Simulation summary

With r²SCAN ΔSCF on r²SCAN+rVV10 geometries, we obtain for a surface O atom (bonded to 2 Al, and to Zr of the adsorbate; accepting an H bond from O; level with the adsorbate-free surface's top heavy atom) beside the adsorbed product of the step O-H* + ZrCl4 → O-ZrCl3* + HCl on hydroxyl-terminated α-Al$_{2}$O$_{3}$(0001) at a bridging OH coverage of 15.3 nm⁻² (coverage 0.73 per nm²) (remark: its lab check passed, but had no case like this; the product may have lower forms) an E$_{B}$(O 1s) (adsorbate-free surface E$_{vac}$ = 0, calibrated to one experimental line) of 534.13 eV, an O 1s core-level shift with respect to the substrate line of -0.11 eV, an O 1s BE shift from the substrate line (initial-state part only) of 0.22 eV and an O 1s final-state shift vs. the substrate line of -0.33 eV.